formula, space group, case, theory, remark, result
4H-carborundum, -, "Se_{C} center, 4H, hexagonal carbon site, +2 charge state, defect density 1e20 cm⁻³, electron-phonon scattering neglected, isotropic average", HSE06 (partly with r2SCAN force constants) + T-matrix and Boltzmann transport, the same calculation in r2SCAN missed its lab check on dopants that give free carriers; the defect's scattering is probably a little low, reduction in lattice thermal conductivity at 300 K 61 %; additional thermal resistivity at 300 K 3.3 m K/kW
wurtzite GaN, P63mc, "Cr on Ga's site, charge +1, 2 unpaired electrons, no free-carrier scattering, 1e20 defects/cm³, averaged over directions", r2SCAN + T-matrix and Boltzmann transport, this method missed its lab check on dopants that give free carriers; the defect's scattering is probably a little low; leaves out scattering by the defect's spin or reorientation; the change in the bonds probably reaches beyond the atoms calculated, reduction in lattice thermal conductivity at 300 K 21 %; additional thermal resistivity at 300 K 1.1 m K/kW
elemental silicon-I, -, "Ge_{Si} center, neutral point defects, number density 1·10²⁰ cm⁻³", r2SCAN + T-matrix and Boltzmann transport, this method missed its lab check, reduction in lattice thermal conductivity at 300 K 38 %; additional thermal resistivity at 300 K 3.8 m K/kW
bixbyite indium sesquioxide, "Ia-3, #206", "Y_{In} center, 1 × 10²⁰ cm⁻³ neutral defects on C2 indium sites", HSE06 (partly with r2SCAN force constants) + T-matrix and Boltzmann transport, the same calculation in r2SCAN missed its lab check, reduction in lattice thermal conductivity at 300 K 1.1 %; additional thermal resistivity at 300 K 0.89 m K/kW
beta-gallia, -, "B_{Ga} center, 1 × 10²⁰ neutral defects per cm³, boron relaxed away from the tetrahedral gallium site, mean over crystal directions", PBEsol (partly with r2SCAN force constants) + T-matrix and Boltzmann transport, "the same calculation in r2SCAN missed its lab check; probably a little high, from the phonon mesh", reduction in lattice thermal conductivity at 300 K 15 %; additional thermal resistivity at 300 K 11 m K/kW
wurtzite beryllia, -, "Hf_{Be} center, charge state +2, free-carrier scattering neglected, defect concentration 1 × 10²⁰ cm⁻³, directionally averaged", r2SCAN + T-matrix and Boltzmann transport, "this method missed its lab check on dopants that give free carriers; the defect's scattering is probably a little low; rough, as an atom is too loosely held to be harmonic", reduction in lattice thermal conductivity at 300 K 66 %; additional thermal resistivity at 300 K 5.5 m K/kW
carbon, "Fd-3m, #227", "F_{C} center, 1 × 10^20 defects per cm^3, each with charge -1 and 2 unpaired electrons, no phonon scattering by free carriers", PBEsol (partly with r2SCAN force constants) + T-matrix and Boltzmann transport, "the same calculation in r2SCAN missed its lab check on dopants that give free carriers; leaves out scattering by the defect's spin or reorientation; from a small supercell, whose images affect the defect strongly", reduction in lattice thermal conductivity at 300 K 73 %; additional thermal resistivity at 300 K 1.2 m K/kW
zinc blende aluminium phosphide, -, "vacancy on the P sublattice, 1E20 defects/cc, defect charge +3, free-carrier scattering off", r2SCAN + T-matrix and Boltzmann transport, this method missed its lab check on dopants that give free carriers; the defect's scattering is probably a little low; a lower structure may have been missed; this charge state may not be the stable one, reduction in lattice thermal conductivity at 300 K 66 %; additional thermal resistivity at 300 K 18 m K/kW
zinc-blende GeSi, F-43m, "Br on Ge's site, ordered model, charge +1, no free-carrier scattering, 1e20 defects/cm³", HSE06 (partly with r2SCAN force constants) + T-matrix and Boltzmann transport, "the same calculation in r2SCAN missed its lab check on dopants that give free carriers; rough, as its electronic state depends on the k-points; the real, disordered material conducts heat much less well; rough, as an atom is too loosely held to be harmonic", reduction in lattice thermal conductivity at 300 K 73 %; additional thermal resistivity at 300 K 20 m K/kW
IGZO, "R3m, #160", "F_{i} center, ordered structure, charge state -1, phonon-carrier scattering neglected, defect concentration 1×10²⁰ cm⁻³, directionally averaged", PBEsol (partly with r2SCAN force constants) + T-matrix and Boltzmann transport, "the same calculation in r2SCAN missed its lab check on dopants that give free carriers; the defect's scattering is probably a little low; the real, disordered material conducts heat much less well; probably a little high, from the phonon mesh", reduction in lattice thermal conductivity at 300 K 14 %; additional thermal resistivity at 300 K 7.3 m K/kW
α-aluminium oxide, "R-3c, #167", "W_{Al} center, 1×10^20 uncharged defects per cm³, each with 3 unpaired electrons, mean over directions", r2SCAN + T-matrix and Boltzmann transport, this method missed its lab check; leaves out scattering by the defect's spin or reorientation; may not be converged in the phonon mesh, reduction in lattice thermal conductivity at 300 K 35 %; additional thermal resistivity at 300 K 14 m K/kW
beta-Si3N4, P63/m, "Fe on Si's site, charge -1, 5 unpaired electrons, no free-carrier scattering, 1e20 defects/cm³, averaged over directions", r2SCAN + T-matrix and Boltzmann transport, this method missed its lab check on dopants that give free carriers; the defect's scattering is probably a little low; leaves out scattering by the defect's spin or reorientation; this method makes the pure crystal's conductivity far too high; a defect's relative effect may be much too large, reduction in lattice thermal conductivity at 300 K 54 %